Calculated properties

Formula & Symmetry & Method & Remark & Result \\
\hline
Na$_{2}$Ir$_{3}$O$_{8}$ (sodium iridium oxide) & C2/m & DFT-r2SCAN & - & largest atomic moment 0.57 μB; magnetisation 0.00 T; lead of parallel spins over the best other order -44 meV per magnetic atom \\
BaLaNiPaO$_{6}$ & Pc & r2SCAN+U & the magnetic order is undecided & largest atomic moment 1.71 μB; magnetisation 0.00 T; lead of parallel spins over the best other order 0.0 meV per magnetic atom \\
La$_{3}$GeC & Pnma & DFT-r2SCAN & the magnetic order is undecided & largest atomic moment 0.05 μB; magnetisation 0.05 T; size of the spin polarisation at Fermi level 16 % \\
Sr3Ca2Pb3 & P63/mcm & DFT-r2SCAN & the magnetic order is undecided & largest atomic moment 0.10 μB; magnetisation 0.04 T; size of the spin polarisation at Fermi level 20 % \\
V$_{2}$W$_{10}$O$_{33}$ (vanadium tungsten oxide) & P$\bar{1}$ & DFT-HSE06 & the magnetic order is undecided & largest atomic moment 0.63 μB; magnetisation 0.00 T; lead of parallel spins over the best other order -46 meV per magnetic atom \\
CsCe$_{12}$O$_{24}$ (cesium cerium oxide) & R$\bar{3}$ & DFT-r2SCAN & the magnetic order is undecided & largest atomic moment 0.13 μB; magnetisation 0.02 T; size of the spin polarisation at Fermi level 92 % \\
IrTb6I10 & P-1, #2 & r2SCAN+rVV10 & 4f moments left out; the magnetic order is undecided & largest atomic moment 0.05 μB; magnetisation 0.02 T \\
Mn2Co5Si12 & I4/mmm & DFT-r2SCAN & - & largest atomic moment 2.43 μB; magnetisation 0.00 T; size of the spin polarisation at Fermi level 0.00 %; lead of parallel spins over the best other order -6 meV per magnetic atom \\
Sr$_{7}$CuSn$_{8}$O$_{24}$ (strontium copper tin oxide) & P4mm & r2SCANh & the magnetic order is undecided & largest atomic moment 0.68 μB; magnetisation 0.02 T; lead of parallel spins over the best other order 0.0 meV per magnetic atom \\
AgSnF6 & P-1 & DFT-r2SCAN & - & largest atomic moment 0.62 μB; magnetisation 0.00 T; lead of parallel spins over the best other order -2 meV per magnetic atom \\
CaGd$_{3}$Y$_{4}$N$_{8}$ (calcium gadolinium yttrium nitride) & I4/mmm & DFT-r2SCAN & - & largest atomic moment 6.89 μB; magnetisation 0.97 T; size of the spin polarisation at Fermi level 91 %; lead of parallel spins over the best other order 13 meV per magnetic atom \\
V$_{19}$Te$_{16}$ (vanadium telluride) & Pm & r2SCAN+rVV10 & - & largest atomic moment 2.22 μB; magnetisation 0.00 T \\
Ba2La2Bi3 & P213 & r2SCAN+rVV10 & - & largest atomic moment 0.17 μB; magnetisation 0.04 T; size of the spin polarisation at Fermi level 73 %; lead of parallel spins over the best other order 12 meV per magnetic atom \\
Y$_{6}$Mg$_{5}$Si$_{4}$ (yttrium magnesium silicide) & Immm & DFT-r2SCAN & - & largest atomic moment 0.23 μB; magnetisation 0.02 T; size of the spin polarisation at Fermi level 19 %; lead of parallel spins over the best other order 15 meV per magnetic atom \\
Nb$_{3}$WS$_{8}$ (niobium tungsten sulfide) & Pm & r2SCAN+rVV10 & the magnetic order is undecided & largest atomic moment 0.41 μB; magnetisation 0.03 T; size of the spin polarisation at Fermi level 27 %; lead of parallel spins over the best other order 0.0 meV per magnetic atom \\
GaCrS3 & P3c1 & r2SCAN+rVV10 & the magnetic order is undecided & largest atomic moment 2.77 μB; magnetisation 0.35 T; lead of parallel spins over the best other order 0.0 meV per magnetic atom \\